First-principles data

We ran HSE06 with 35% exact exchange on Rb2InAsCl6 [Fm-3m, No. 225] (share: 35) and found that its band gap by HSE06 with 35% exact exchange is 0.34 eV.